Computed values

compound & space group & system & functional & remark & conduction-band effective mass [m_0] & experimental value \\
\hline
KYS2 & R-3m & +1.5% uniaxial strain along [11-20], other dimensions held & DFT-PBEsol & doubtful & 0.56 & - \\
GaScYN$_{3}$ & P3m1 & +1.5% biaxial strain in the (0001) plane & DFT-PBE & - & 0.39 & - \\
zinc-blende CdTe & - & - & LDA (VWN) & - & 0.03 & electron mass 0.095 m_e \\
Ti$_{2}$ZrHfO$_{8}$ & Pm & +1.5% uniaxial strain along [010], other dimensions held & DFT-PBEsol & - & 1.32 & - \\
HfSi$_{7}$C$_{8}$ & P3m1 & - & RPBE & - & 0.50 & - \\
ordered GaP$_{0.8}$As$_{0.2}$ & R3m & +1.6% uniaxial strain along [1-100] & DFT-PBEsol & - & 0.19 & - \\
Mg3ZnO4 & P3m1 & +1.5% biaxial strain in the (11-20) plane & DFT-PBEsol & - & 0.30 & - \\
Zn$_{4}$PbS$_{5}$ & I$\bar{4}$m2 & - & DFT-r2SCAN & - & 0.80 & - \\
Al$_{2}$GaInP$_{4}$ & Cm & -1.5% biaxial strain in the (001) plane & DFT (LDA) & - & 0.33 & - \\
In$_{2}$Sc$_{2}$YN$_{5}$ & R3m & +0.75% uniaxial strain along [11-20] & DFT-PBEsol & doubtful & 0.55 & - \\
ordered Mg$_{0.5}$Zn$_{0.5}$O & P3m1 & -0.75% uniaxial strain along [0001] & DFT-PBEsol & - & 0.26 & - \\
Mg3Ti2O7 & Cmc21 & +2.4% biaxial strain in the (001) plane & mBJ & - & 1.59 & - \\
SnMgSe$_{2}$ & P4/nmm & - & DFT-r2SCAN & - & 0.50 & - \\
α-PbF2 & Pnma & - & DFT (LDA) & doubtful & 0.95 & - \\
TaHf$_{2}$IrO$_{8}$ & Cmm2 & - & TPSS & doubtful & 0.63 & - \\
Te$_{2}$MoO$_{9}$ & P$\bar{3}$m1 & - & DFT-PBEsol & - & 0.23 & - \\
Zn$_{3}$S$_{2}$Se & P3m1 & - & DFT-PBE & - & 0.14 & - \\
PbSi$_{5}$N$_{8}$ & Pm & - & GLLB-SC & - & 0.58 & - \\
BaGe$_{2}$O$_{5}$ & P$\bar{1}$ & - & DFT-r2SCAN & - & 0.33 & - \\
MoVTaO$_{8}$ & Cm & -1% uniaxial strain along [001] & DFT-r2SCAN & - & 1.21 & - \\
Zn3Bi2S2Cl8 & C2/m & - & r2SCAN+D3(BJ) & - & 0.78 & - \\
InSbSe3 & R3m & -1.5% biaxial strain in the (0001) plane & mBJ & doubtful & 0.20 & - \\
1T-HfSe$_{2}$ & P$\bar{3}$m1 & -0.5% biaxial strain in the (0001) plane & PBE+D3(BJ) & doubtful: the gap is so narrow that the bands may be inverted & 0.38 & - \\
GeBi$_{3}$SbTe$_{7}$ & P3m1 & +2.4% biaxial strain in the (0001) plane & rev-vdW-DF2 & doubtful: the gap is so narrow that the bands may be inverted & 0.11 & - \\
PtSr$_{4}$O$_{6}$ & R$\bar{3}$c & -1% uniaxial strain along [1-100] & DFT-PBEsol & doubtful & 2.16 & - \\
vacancy-ordered double perovskite Rb$_{2}$TeCl$_{6}$ & Fm$\bar{3}$m & -2.4% biaxial strain in the (001) plane & AM05 & - & 0.61 & - \\
Ba2SrTi3O9 & P4/mmm & -4.5% uniaxial strain along [100] & DFT-r2SCAN & - & 0.64 & - \\
Bi$_2$FeAlO$_6$ & R3 & - & rSCAN & - & 3.50 & - \\
NaHP$_{2}$O$_{6}$ & R32 & - & DFT-PBEsol & - & 0.30 & - \\
GaAlSc$_{2}$N$_{4}$ & Pm & - & DFT-PBE & - & 0.32 & - \\
ordered AlSe$_{0.5}$S$_{0.5}$ & - & nanosheet & DFT-PBE & - & 0.53 & - \\
SnHf$_{2}$GeO$_{8}$ & Cmmm & - & SCAN & - & 0.36 & - \\